Calculated properties

CH3O on Rh(111) in the presence of preadsorbed Cp (1.9 × 10¹⁴ cm⁻²), simulation cell of 1.57 nm² in the surface plane / rev-vdW-DF2 / shortest O-Rh distance (adsorbate O, surface Rh): 2.13 Å / intramolecular C–H bond length of the adsorbed species: 1.10 Å / intramolecular C–O bond length of the adsorbed species: 1.42 Å